{"compound": "La3NiIn3Ge2", "space_group": "P-62m", "system": "(10-10) surface, 12.9 Å film", "method": "DFT (PBEsol)", "WF [eV]": 2.92}
{"compound": "Sr2CuO3", "space_group": "Immm", "system": "Pt substituting for Cu, 1 in 5", "method": "DFT (PBEsol)", "DOS within ~0.4 eV of EF [states/eV per atom]": 0.138}
{"compound": "Sc4RhInGa2", "space_group": "R-3m", "system": "(10-10) surface, 4.1 Å film", "method": "HSE12s", "WF [eV]": 3.49}
{"compound": "TaNb2W5", "space_group": "I4/mmm", "system": "neutral Nb-site vacancy, 32-atom cell", "method": "DFT (PBEsol)", "DOS within ~0.4 eV of EF [states/eV per atom]": 0.626}
{"compound": "3R-GaSe", "system": "vanadium replacing Ga (site 2 of 2), 25% V", "method": "HSE06 hybrid DFT", "calculated ε(lowest unoccupied) − ε(highest occupied) [eV]": 0.057, "M_tot per cell [μ_B]": 2, "largest local magnetic moment (spin contribution) [μ_B]": 2.140}
{"compound": "Cs2PdTeO6", "space_group": "P-3m1", "system": "(11-20) surface, 9.6 Å film", "method": "vdW-DF2", "calculated energy band gap [eV]": 1.66}
{"compound": "Ta3V3Si2", "space_group": "R32", "method": "r²SCAN+SOC", "formation energy per atom [eV per atom]": -0.37}
{"compound": "La2MnPd3Sb4", "space_group": "C222", "system": "As replacing Sb (site 2 of 3), 1 in 12", "method": "PBEsol+DMFT", "remark": "not the ground state", "largest local d moment surviving at long times in the paramagnet [μ_B]": 3.546, "largest instantaneous d-shell moment m_inst [μ_B]": 3.678}